Pt2NiPdGe4 (platinum nickel palladium germanide) (space group #6), m/n superlattice, m = 1, n = 1 by GGA-PBE => average distance d_avg from Pd to the 10 nearest atoms 2.725 Å, average distance d_avg from Ni to the 10 nearest atoms 2.684 Å
Pd4SiGe3 (space group #6) by r²SCAN => average distance d_avg from Pd to the 10 nearest atoms 2.723 Å
PdPtGeSi (space group #4), m/n superlattice, m = 2, n = 2 by GGA-PBE => average distance d_avg from Pd to the 10 nearest atoms 2.732 Å, average distance d_avg from Pt to the 10 nearest atoms 2.733 Å